Simulation summary

KRuS3 (space group R-3m) / r2SCAN (remark: doubtful: two programs disagree under PBEsol) / refractive index at 589 nm 2.383
Pt3AgIn2 (space group #123) / r2SCAN (remark: doubtful: two programs disagree under PBEsol) / refractive index at 589 nm 2.596